Calculated properties

h-BN-like Al0.75Sc0.25N with 4.17% Lu substitution on the cation sublattice, layers constrained to be planar, stress-free, one quasi-random Al34Sc12Lu2N48 cell by r²SCAN+rVV10 (remark: the same calculation in HSE06 missed its lab check) => calculated Eg (counting any defect levels) 2.07 eV
amorphous InGaZnO_x (In/Ga/Zn molar ratio 3/1/2), In atom (bonded to 6 O at 2.06 to 2.39 Å), defect-free, quenched sample 7 by r²SCAN with semicore states (remark: such values missed their lab check, which had only other elements; a learned potential made the glass) => quadrupole coupling constant C_Q of ¹¹⁵In -274 MHz
amorphous In-Zn-O with In:Zn = 1:3, O atom (bonded to 1 In and 3 Zn; to 1 In and 4 Zn without the defect; 3.40 Å from the defect) at an O vacancy holding one H (charge -1; as H on metal; the missing O was bonded to 4 Zn; nearest metals Zn at 1.3 Å, Zn at 1.7 Å, Zn at 1.7 Å, Zn at 2.8 Å and In at 3.3 Å) by LAK on r²SCAN geometries (remark: such values missed their lab check; a learned potential made the glass; it may ionize in a larger cell; metals trap two of the electrons, and in HSE06 such forms are almost never as stable as charge +1; includes a lasting rearrangement of the glass) => ¹⁷O quadrupole coupling constant (C_Q) 4.95 MHz
the reactant complex of the gas-phase reaction MoO2Br2 + Si(O)(OSiH3)2 → MoO2(OSiBr(OSiH3)2)Br, singlet; second reactant: a molecular model of a silanone, which is an Si=O; surface modeled: silica by ωB97M-V//ωB97X-D3(BJ) (remark: not checked against measurements) => enthalpy relative to the separated reactants at 298 K -56.3 kJ mol⁻¹
amorphous In-Ga-O with In:Ga = 3:1, In atom (bonded to 6 O; 2.62 Å from the defect) at an O vacancy holding two H (charge +2; as one H on metal and a hydroxyl; the missing O was bonded to 2 In and 2 Ga; nearest metals Ga at 2.0 Å, In at 2.2 Å, Ga at 2.2 Å, In at 2.7 Å and Ga at 3.4 Å) by HSE06 on r²SCAN geometries (remark: such values missed their lab check, which had only other elements; a learned potential made the glass) => quadrupole coupling constant C_Q of ¹¹⁵In 198 MHz
an O vacancy near the interface of amorphous HfO2 on amorphous SiO2, 0.3 Å into the amorphous HfO2 from interface 1, total charge +2, reaction: H in the O vacancy + H on a nearby anion → the vacancy + H2 by HSE06 (remark: one path at one site in one model; may include a change elsewhere in the stack; not checked against measurements) => ETS − EIS 2.03 eV, backward barrier 1.65 eV, ΔE = E_final − E_initial 0.39 eV
gas-phase dissociative ionization e⁻ + SiCl3(NHtBu) → SiCl3⁺ + NHtBu + 2 e⁻ by r²SCAN-D4//ωB97X-D3(BJ) (remark: not checked against measurements) => thermodynamic energy threshold E_thr at 0 K 12.10 eV
splitting of an adsorbed O2 molecule into 2 O adatoms on O-precovered Ru(0001), initial O coverage 11.8 nm⁻², 1.02 nm² cell by harmonic transition-state theory on rev-vdW-DF2 (remark: this method missed its lab check on clean surfaces' barriers) => base-10 logarithm of the forward reaction rate constant in s⁻¹ at 200 °C 11.5, base-10 logarithm of the forward reaction rate constant in s⁻¹ at 300 °C 11.8, base-10 logarithm of the forward reaction rate constant in s⁻¹ at 400 °C 12.0, log10 of the reverse rate constant in s⁻¹ at 300 °C, per site at unit coverages -11.2
monoclinic ZrO2 [P21/c], interstitial Mg by r2SCAN => net atomic charge of Mg from Bader analysis, defect charge state +2 1.72 e
gas-phase reaction WOF4(AsH3) → WOF4 + AsH3 by a collision-limit estimate on ωB97M(2)//PBE0-D3(BJ) (remark: not checked against measurements) => upper limit of log10 k∞ (k∞ in s⁻¹) at 200 °C 11.7, upper limit of log10 k∞ (k∞ in s⁻¹) at 300 °C 12.4, upper limit of log10 k∞ (k∞ in s⁻¹) at 400 °C 13.0
amorphous In-Ga-Zn oxide (In:Ga:Zn = 2:2:1), Ga atom (neighbours O at 1.84, 1.86, 1.88, 2.00 and 2.24 Å; nearest metal In at 2.83 Å), defect-free, quenched sample 1 by LAK ΔSCF on r²SCAN geometries (remark: not checked against measurements; a learned potential made the glass) => Ga 2p BE shift vs. mean Ga BE of the defect-free film -0.07 eV
gas-phase reaction InCl2(NiPr2) → InCl2(NHiPr) + propene by transition-state theory on ωB97M(2)//PBE0-D3(BJ) (remark: not checked against measurements) => lg(k∞/s⁻¹) at T = 200 °C -17.0, lg(k∞/s⁻¹) at T = 300 °C -11.7, lg(k∞/s⁻¹) at T = 400 °C -8.0
O vacancy with 2 added H atoms near the amorphous HfO2/amorphous InGa3Zn2O8 interface, 0.1 Å into the amorphous HfO2 from interface 2 by r2SCAN (remark: one site in one model; the defect moves or rebonds away from this site; a lower structure may be missing; the passivant doesn't stay bonded at the defect; includes a wider rearrangement of the stack; not checked against measurements) => Eb (positive = bound) vs. 2 isolated interstitial H atoms 3.8 Å into a-HfO2, EF at the VBM of a-InGa3Zn2O8 -0.83 eV, BE (positive if bound) vs. 2 separate interstitial H 3.8 Å into a-HfO2, EF at the a-InGa3Zn2O8 gap centre -0.83 eV, binding energy, positive = bound, referenced to 2 separate H interstitial atoms 3.8 Å into the amorphous HfO2, at EF = EC(a-InGa3Zn2O8) -0.83 eV
4H-silicon carbide, Au_{Si} defect, on the hexagonal site of Si, net spin 2 μB at charge +1 and 3 μB at charge 0 by HISS (remark: such values missed their lab check) => structural relaxation energy of the q = +1 state from the atomic positions of the q = 0 state 0.25 eV, HR factor, q = +1, starting at the q = 0 geometry 3.8, effective phonon energy at charge +1, +1/0 configuration coordinate 53 meV, structural relaxation energy of the q = 0 state from the atomic positions of the q = +1 state 0.27 eV, HR factor, q = 0, starting at the q = +1 geometry 3.9, effective phonon energy at charge 0, +1/0 configuration coordinate 56 meV
fluorinated beta-Ga2O3(010), 11.6 F/nm², ligand transfer F* + AlCl2(CH3) → Cl* + AlFCl(CH3), which hands Cl to a top Ga atom (originally bonded to 3 F and 2 O), 1.37 nm² cell by ωB97M-V//r²SCAN+rVV10 (remark: r2SCAN+rVV10 missed its lab check on barriers; a higher saddle may lie on the way; a lower path may exist; the surface is metastable, as it has a lower form) => activation energy from the adsorbed state 0.75 eV, energy of the transition state relative to the isolated reactants -1.80 eV, reverse barrier height referenced to the adsorbed products 0.74 eV, overall barrier including desorption (largest rise from any state to a later one) 1.92 eV
α-cristobalite SiO2(101) surface with 4.9 single silanol groups per nm², Hf atom (in Cl3H2Hf2O3; bonded to 3 O, and to 2 O of the surface) of the adsorbed product of the step Hf-O-H* + HfCl4 → Hf-O-HfCl3* + HCl (earlier: HfCl4 binds at O-H and loses Cl as HCl, then H2O replaces the grafted group's Cl with OH, releasing HCl (three times)), coverage 0.61 per nm² by r²SCAN+rVV10 (remark: the product may have lower forms) => min. Hf-O bond distance 1.96 angstrom, max. Hf-O bond distance 2.08 angstrom, d_min(Hf_ads–O_surf) 1.93 angstrom, d_max(Hf–O_surf) 2.26 angstrom, height relative to the topmost heavy atom of the surface before adsorption 1.1 angstrom
diamond (carbon), Mn at a substitutional site, charge -1, no free-carrier scattering, 1e20 defects/cm³ by r²SCAN + T-matrix and Boltzmann transport (remark: this method missed its lab check on dopants that give free carriers) => lattice thermal conductivity κL at 300 K in the mass-only approximation for defect scattering 680 W/mK, lattice thermal conductivity at 300 K with defect scattering from force-constant changes only 988 W/mK
WCl5 on the Si(100)-(2×1):F surface, one F on every dimer atom, coverage 0.85 per nm², intact by r²SCAN+rVV10 => substrate deformation energy E_def,sub 0.22 eV, E(adsorbate in adsorbed geometry) − E(relaxed free adsorbate) 0.29 eV, interaction energy of adsorbate and substrate frozen in their adsorbed geometries -1.19 eV, non-local van der Waals contribution to the adsorption energy -0.54 eV, change in zero-point energy upon adsorption 0.02 eV, largest harmonic wavenumber of the adsorbed species 443 1/cm
H–Si bond cleavage in adsorbed SiH on Mo(111), leaving H* and Si* by r²SCAN+rVV10//rev-vdW-DF2 (remark: the same calculation in rev-vdW-DF2 missed its lab check) => activation barrier relative to the adsorbed reactant 0.15 eV
elementary step NH3(ads) + F(ads) → NH2(ads) + HF(ads) on the Si-terminated (111) surface of NiSi2 by r²SCAN+rVV10//rev-vdW-DF2 (remark: the same calculation in rev-vdW-DF2 missed its lab check; no saddle was found on the path; the top lies below the separated reactants or products) => maximum energy along the proposed reaction path, relative to the separately adsorbed reactants 1.18 eV
the gas-phase ion-pair formation e⁻ + InMeI2 → InMeI⁺ + I⁻ + e⁻ by PBE0-D3(BJ)//ωB97X-D3(BJ) (remark: not checked against measurements) => thermodynamic energy threshold E_thr at 0 K 6.52 eV
monoclinic hafnia, Hf_{i} defect, net spin 1 μB at charge +3 and 0 μB at charge +2 by r2SCAN (remark: such barriers missed their lab check, and real ones can be far lower) => Eb,n (classical, CC diagram, q = +3 before capture) 0.31 eV, Marcus-theory energy barrier to electron capture, initial charge +3 0.17 eV
F-terminated bixbyite In2O3(111) (3.4 F nm⁻²), reaction In* + 3 F* + 2 HCl(g) → In vacancy + InFCl2(g) + 2 HF(g) at a top In atom (originally bonded to 3 O and 3 F), 1.78 nm² cell by HSE06-D3(BJ)//r²SCAN+rVV10 (remark: r2SCAN+rVV10 missed its lab check on which materials etch) => overall ΔE per removed atom 4.75 eV
isolated system of one neutral selenium atom and one neutral rubidium atom, lowest electronic state found, positive if the Rb end is positive by scalar-relativistic r²SCAN => dipole moment μ at an interatomic distance of 0.7 Å 1.99 D, dipole moment μ at an interatomic distance of 0.8 Å 2.15 D, dipole moment μ at an interatomic distance of 0.9 Å 2.25 D, dipole moment μ at an interatomic distance of 1 Å 2.29 D, dipole moment μ at an interatomic distance of 1.1 Å 0.04 D, dipole moment μ at an interatomic distance of 1.2 Å 0.24 D